1. GaGeP in P3m1, no. 156: PBEsol elastic constant C13 34.22 GPa, elastic constant C33 167.4 GPa, elastic constant C44 45.72 GPa, isotropic Poisson ratio (VRH) 0.228, Vickers hardness predicted by an empirical model 7.776 GPa, polycrystalline longitudinal sound velocity 5.663 km/s
2. LiNiP in P4/nmm, no. 129: r2SCAN ρλ product along [001] 14.41 10⁻¹⁶ Ω m²
3. In4BiSb3 in I4mm: HSE06+D3(BJ) softest optical mode frequency at q = 0 (negative if unstable) 38.75 1/cm
4. tellurium dioxide (TeO2) in Fdd2, no. 43: PBEsol (remark: doubtful) lattice parameter along the a axis 7.669 Å, b 10.56 Å, average nearest-neighbor distance 1.914 Å
5. InO2V in R-3m, no. 166, sheared by +3% between the [0001] and [1-100] axes: PBEsol net magnetic moment μ 0.42 μB per atom
6. Pb6S2Se3Te in Cm, no. 8: PET-OMat-S (machine-learned potential) arithmetic mean of the Voigt and Reuss shear moduli 22.04 GPa, VRH Young's modulus 56.76 GPa, largest normal-mode wavenumber at the simulation cell's Brillouin-zone center 183.3 1/cm, mixing enthalpy with respect to P-3m1 Pb3STe2 and P-3m1 Pb3SSe2 4.495 meV atom⁻¹, isotropic Poisson ratio (VRH) 0.287, polycrystalline longitudinal sound velocity 3.088 km/s
7. AgAuZnGeSe4 in I-4: MS0 (remark: doubtful: the cell and its end members may not have kept one structure) mixing enthalpy with respect to I-4 Ag2ZnGeSe4 and I-4 Au2ZnGeSe4 0.216 meV atom⁻¹
8. CrFe2Si in I4/mmm, no. 139: PBEsol volume per atom 10.5 Å³ per atom